Q: What does r²SCAN give for an In atom (bonded to 5 O; 3.99 Å from the defect) at two interstitial H from a split H2 (charge 0; as one H on metal and a hydroxyl; the metals nearest to either H are In at 1.8 Å, In at 2.6 Å, In at 2.6 Å, In at 2.6 Å and In at 2.7 Å) in amorphous multicomponent oxide with In, Ga and Zn cations in a mole ratio of 4:1:1 (remark: not checked against measurements; a learned potential made the glass; with the core hole its sign may differ)?
A: The In 1s BE shift (initial state only) vs. mean In BE of the defect-free film is -0.43 eV and the initial-state contribution to the In 1s binding energy shift, referenced to the same atom with no defect present is -0.03 eV.

Q: What does r²SCAN give for an In atom (bonded to 6 O; 3.61 Å from the defect) at interstitial H (charge -1; as H on metal; nearest metals Zn at 1.8 Å, In at 2.0 Å, In at 3.3 Å, In at 3.3 Å and In at 3.4 Å) in amorphous In-Zn mixed oxide with a molar In-to-Zn ratio of 5:1 (remark: not checked against measurements; a learned potential made the glass; usually not the lowest form at this charge; without the cell's charged background, about 0.2 eV higher per unit of positive charge; with the core hole its sign may differ)?
A: The In 1s BE shift (initial state only) vs. mean In BE of the defect-free film is -0.82 eV and the initial-state contribution to the In 1s binding energy shift, referenced to the same atom with no defect present is -0.17 eV.

Task: estimate the r²SCAN result for an In atom (bonded to 6 O; 3.60 Å from the defect) at interstitial H (charge -1; as a hydroxyl; nearest metals In at 2.5 Å, In at 2.6 Å, In at 2.6 Å, Ga at 2.7 Å and Zn at 3.0 Å) in amorphous In-Ga-Zn oxide (In:Ga:Zn = 5:1:3) (remark: not checked against measurements; a learned potential made the glass; it may ionize in a larger cell; metals trap two of the electrons, and in HSE06 such forms are almost never as stable as charge +1; without the cell's charged background, about 0.2 eV higher per unit of positive charge; with the core hole its sign may differ).
Answer: In 1s BE shift (initial state only) vs. mean In BE of the defect-free film 0.05 eV and initial-state contribution to the In 1s binding energy shift, referenced to the same atom with no defect present 0.29 eV

Q: What does r²SCAN give for an In atom (bonded to 6 O; 2.49 Å from the defect) at interstitial H (charge -1; as a hydroxyl; nearest metals In at 2.5 Å, In at 2.7 Å, In at 2.8 Å, In at 2.8 Å and In at 3.1 Å) in amorphous In-Zn oxide (In:Zn = 1:1) (remark: not checked against measurements; a learned potential made the glass; it may ionize in a larger cell; metals trap two of the electrons, and in HSE06 such forms are almost never as stable as charge +1; without the cell's charged background, about 0.2 eV higher per unit of positive charge; with the core hole its sign may differ)?
A: The In 1s BE shift (initial state only) vs. mean In BE of the defect-free film is -0.16 eV and the initial-state contribution to the In 1s binding energy shift, referenced to the same atom with no defect present is -0.27 eV.

Q: What does r²SCAN give for an In atom (bonded to 5 O; to 6 O without the defect; 2.62 Å from the defect) at an O vacancy with one H 2.6 Å away (charge -1; as H on metal; the missing O was bonded to 4 In; the metals nearest to the vacant site are In at 1.8 Å, In at 2.1 Å, In at 2.3 Å, In at 3.0 Å and In at 3.9 Å) in amorphous In2O3 (remark: not checked against measurements; a learned potential made the glass; it may ionize in a larger cell; metals trap two of the electrons, and in HSE06 such forms are almost never as stable as charge +1; without the cell's charged background, about 0.2 eV higher per unit of positive charge; with the core hole its sign may differ)?
A: The In 1s BE shift (initial state only) vs. mean In BE of the defect-free film is -0.25 eV and the initial-state contribution to the In 1s binding energy shift, referenced to the same atom with no defect present is -0.22 eV.

Q: What does r²SCAN give for an In atom (bonded to 5 O; 3.56 Å from the defect) at an O vacancy (charge +2; the missing O was bonded to 3 In and 1 Ga; nearest metals In at 2.1 Å, Ga at 2.2 Å, In at 2.3 Å, In at 2.6 Å and Ga at 3.4 Å) in amorphous In-Ga oxide (In:Ga = 1:1) (remark: not checked against measurements; a learned potential made the glass; without the cell's charged background, about 0.2 eV higher per unit of positive charge; with the core hole its sign may differ)?
A: The In 1s BE shift (initial state only) vs. mean In BE of the defect-free film is 0.30 eV and the initial-state contribution to the In 1s binding energy shift, referenced to the same atom with no defect present is 0.32 eV.

Q: What does r²SCAN give for an In atom (bonded to 5 O; 2.59 Å from the defect) at an O vacancy (charge +2; the missing O was bonded to 2 In and 1 Ga; nearest metals Ga at 2.3 Å, In at 2.5 Å, In at 2.6 Å, Zn at 2.9 Å and In at 3.1 Å) in amorphous In-Ga-Zn oxide (In:Ga:Zn = 3:2:1) (remark: not checked against measurements; a learned potential made the glass; without the cell's charged background, about 0.2 eV higher per unit of positive charge; with the core hole its sign may differ)?
A: The In 1s BE shift (initial state only) vs. mean In BE of the defect-free film is 0.36 eV and the initial-state contribution to the In 1s binding energy shift, referenced to the same atom with no defect present is 0.22 eV.

Task: estimate the r²SCAN result for an In atom (bonded to 6 O; 3.77 Å from the defect) at an O vacancy with one H 3.7 Å away (charge -1; as H on metal; the missing O was bonded to 4 Zn; the metals nearest to the vacant site are Zn at 1.3 Å, Zn at 1.7 Å, Zn at 1.7 Å, Zn at 2.8 Å and In at 3.3 Å) in amorphous In-Zn oxide (In:Zn = 1:3) (remark: not checked against measurements; a learned potential made the glass; it may ionize in a larger cell; metals trap two of the electrons, and in HSE06 such forms are almost never as stable as charge +1; includes a lasting rearrangement of the glass; without the cell's charged background, about 0.2 eV higher per unit of positive charge; with the core hole its sign may differ).
Answer: In 1s BE shift (initial state only) vs. mean In BE of the defect-free film -0.12 eV and initial-state contribution to the In 1s binding energy shift, referenced to the same atom with no defect present 0.08 eV

Task: estimate the r²SCAN result for an In atom (bonded to 6 O; 2.57 Å from the defect) at interstitial H (charge -1; as a hydroxyl; nearest metals In at 2.4 Å, In at 2.6 Å, In at 2.8 Å, In at 2.8 Å and In at 3.5 Å) in amorphous In-Ga mixed oxide with a molar In-to-Ga ratio of 3:1 (remark: not checked against measurements; a learned potential made the glass; it may ionize in a larger cell; metals trap two of the electrons, and in HSE06 such forms are almost never as stable as charge +1; includes a lasting rearrangement of the glass; without the cell's charged background, about 0.2 eV higher per unit of positive charge; with the core hole its sign may differ).
Answer: In 1s BE shift (initial state only) vs. mean In BE of the defect-free film 0.14 eV and initial-state contribution to the In 1s binding energy shift, referenced to the same atom with no defect present 0.15 eV

Q: What does r²SCAN give for an In atom (bonded to 6 O; 3.70 Å from the defect) at interstitial H (charge +1; as a hydroxyl; nearest metals Ga at 2.4 Å, Ga at 2.7 Å, Ga at 2.7 Å, Ga at 3.4 Å and In at 3.5 Å) in amorphous In-Ga-Zn oxide (In:Ga:Zn = 2:3:1) (remark: not checked against measurements; a learned potential made the glass; without the cell's charged background, about 0.2 eV higher per unit of positive charge; with the core hole its sign may differ)?
A: The In 1s BE shift (initial state only) vs. mean In BE of the defect-free film is -0.17 eV and the initial-state contribution to the In 1s binding energy shift, referenced to the same atom with no defect present is 0.08 eV.

Q: What does r²SCAN give for an In atom (with a share of the trapped electrons; neighbours O at 2.17, 2.18, 2.30 and 2.35 Å; nearest metal In at 2.87 Å; 4.0 Å from the defect) at interstitial H (charge -1; as a hydroxyl; nearest metals Ga at 2.4 Å, Ga at 2.4 Å, In at 3.0 Å, In at 3.0 Å and Zn at 3.3 Å) in amorphous multicomponent oxide with In, Ga and Zn cations in a mole ratio of 3:1:1 (remark: not checked against measurements; a learned potential made the glass; metals trap two of the electrons, and in HSE06 such forms are almost never as stable as charge +1; includes a lasting rearrangement of the glass; without the cell's charged background, about 0.2 eV higher per unit of positive charge; with the core hole its sign may differ)?
A: The In 1s BE shift (initial state only) vs. mean In BE of the defect-free film is 0.49 eV and the initial-state contribution to the In 1s binding energy shift, referenced to the same atom with no defect present is 0.17 eV.

Task: estimate the r²SCAN result for an In atom (bonded to 4 O and 1 H; to 5 O without the defect; 2.00 Å from the defect) at an O vacancy holding one H (charge -1; as H on metal; the missing O was bonded to 2 In, 1 Ga and 1 Zn; nearest metals Ga at 2.1 Å, In at 2.2 Å, Zn at 2.2 Å, In at 2.4 Å and Zn at 3.2 Å) in amorphous multicomponent oxide with In, Ga and Zn cations in a mole ratio of 1:3:2 (remark: not checked against measurements; a learned potential made the glass; it may ionize in a larger cell; metals trap two of the electrons, and in HSE06 such forms are almost never as stable as charge +1; without the cell's charged background, about 0.2 eV higher per unit of positive charge; with the core hole its sign may differ).
Answer: In 1s BE shift (initial state only) vs. mean In BE of the defect-free film -0.07 eV and initial-state contribution to the In 1s binding energy shift, referenced to the same atom with no defect present 0.18 eV

Q: What does r²SCAN give for an In atom (bonded to 6 O; 2.87 Å from the defect) at interstitial H (charge +1; as a hydroxyl; nearest metals Zn at 2.3 Å, In at 2.7 Å, Zn at 2.8 Å, In at 2.9 Å and Zn at 3.0 Å) in amorphous In-Zn oxide (In:Zn = 1:2) (remark: not checked against measurements; a learned potential made the glass; includes a lasting rearrangement of the glass; without the cell's charged background, about 0.2 eV higher per unit of positive charge; with the core hole its sign may differ)?
A: The In 1s BE shift (initial state only) vs. mean In BE of the defect-free film is -0.33 eV and the initial-state contribution to the In 1s binding energy shift, referenced to the same atom with no defect present is -0.23 eV.

Q: What does r²SCAN give for an In atom (bonded to 6 O; 2.76 Å from the defect) at two interstitial H from a split H2 (charge 0; as one H on metal and a hydroxyl; the metals nearest to either H are In at 1.7 Å, Ga at 2.5 Å, In at 2.7 Å, In at 2.8 Å and In at 3.0 Å) in amorphous In-Ga mixed oxide with a molar In-to-Ga ratio of 2:1 (remark: not checked against measurements; a learned potential made the glass; with the core hole its sign may differ)?
A: The In 1s BE shift (initial state only) vs. mean In BE of the defect-free film is 0.00 eV and the initial-state contribution to the In 1s binding energy shift, referenced to the same atom with no defect present is 0.07 eV.

Q: What does r²SCAN give for an In atom (bonded to 5 O; 3.46 Å from the defect) at an O vacancy holding two H (charge 0; as two H on metals; the missing O was bonded to 1 In and 3 Zn; nearest metals Zn at 1.8 Å, In at 1.9 Å, Zn at 2.0 Å, Zn at 3.2 Å and Zn at 3.2 Å) in a-InGaZnO4 at a low density of 4.75 g/cm³ (remark: not checked against measurements; a learned potential made the glass; includes a lasting rearrangement of the glass; with the core hole its sign may differ)?
A: The In 1s BE shift (initial state only) vs. mean In BE of the defect-free film is 0.26 eV and the initial-state contribution to the In 1s binding energy shift, referenced to the same atom with no defect present is 0.09 eV.

Q: What does r²SCAN give for an In atom (bonded to 5 O and 1 H; to 5 O without the defect; 2.12 Å from the defect) at interstitial H (charge -1; as H on metal; nearest metals In at 1.9 Å, In at 2.1 Å, Ga at 2.3 Å, Ga at 2.6 Å and In at 2.8 Å) in amorphous In-Ga-Zn oxide (In:Ga:Zn = 10:1:1) (remark: not checked against measurements; a learned potential made the glass; usually not the lowest form at this charge; without the cell's charged background, about 0.2 eV higher per unit of positive charge; with the core hole its sign may differ)?
A: The In 1s BE shift (initial state only) vs. mean In BE of the defect-free film is 0.21 eV and the initial-state contribution to the In 1s binding energy shift, referenced to the same atom with no defect present is 0.18 eV.

Task: estimate the r²SCAN result for an In atom (bonded to 5 O; 3.76 Å from the defect) at an O vacancy holding one H (charge -1; as H on metal; the missing O was bonded to 3 In and 1 Ga; nearest metals Ga at 1.8 Å, In at 2.2 Å, In at 2.4 Å, In at 2.5 Å and Ga at 3.4 Å) in amorphous In-Ga-Zn oxide (In:Ga:Zn = 2:1:2) (remark: not checked against measurements; a learned potential made the glass; it may ionize in a larger cell; metals trap two of the electrons, and in HSE06 such forms are almost never as stable as charge +1; without the cell's charged background, about 0.2 eV higher per unit of positive charge; with the core hole its sign may differ).
Answer: In 1s BE shift (initial state only) vs. mean In BE of the defect-free film -0.28 eV and initial-state contribution to the In 1s binding energy shift, referenced to the same atom with no defect present -0.28 eV

Q: What does r²SCAN give for an In atom (bonded to 5 O; to 6 O without the defect; 2.54 Å from the defect) at an O vacancy holding two H (charge 0; as two H on metals; the missing O was bonded to 4 In; nearest metals In at 2.1 Å, In at 2.2 Å, In at 2.5 Å, In at 2.5 Å and Ga at 3.6 Å) in amorphous multicomponent oxide with In, Ga and Zn cations in a mole ratio of 3:1:2 (remark: not checked against measurements; a learned potential made the glass; with the core hole its sign may differ)?
A: The In 1s BE shift (initial state only) vs. mean In BE of the defect-free film is 0.53 eV and the initial-state contribution to the In 1s binding energy shift, referenced to the same atom with no defect present is 0.52 eV.

Q: What does r²SCAN give for an In atom (bonded to 5 O; to 6 O without the defect; 3.36 Å from the defect) at an O vacancy (charge 0; the missing O was bonded to 1 In and 2 Ga; nearest metals Ga at 1.4 Å, Ga at 1.5 Å, In at 3.3 Å, In at 3.4 Å and Ga at 3.5 Å) in amorphous multicomponent oxide with In, Ga and Zn cations in a mole ratio of 1:2:1 (remark: not checked against measurements; a learned potential made the glass; includes a lasting rearrangement of the glass; with the core hole its sign may differ)?
A: The In 1s BE shift (initial state only) vs. mean In BE of the defect-free film is 0.59 eV and the initial-state contribution to the In 1s binding energy shift, referenced to the same atom with no defect present is 0.58 eV.

Q: What does r²SCAN give for an In atom (bonded to 6 O; 3.15 Å from the defect) at an O vacancy holding two H (charge 0; as two H on metals; the missing O was bonded to 1 Ga and 2 Zn; nearest metals Ga at 1.9 Å, Zn at 1.9 Å, Zn at 2.1 Å, Zn at 3.1 Å and Ga at 3.3 Å) in amorphous multicomponent oxide with In, Ga and Zn cations in a mole ratio of 1:1:2 (remark: not checked against measurements; a learned potential made the glass; with the core hole its sign may differ)?
A: The In 1s BE shift (initial state only) vs. mean In BE of the defect-free film is -0.19 eV and the initial-state contribution to the In 1s binding energy shift, referenced to the same atom with no defect present is 0.01 eV.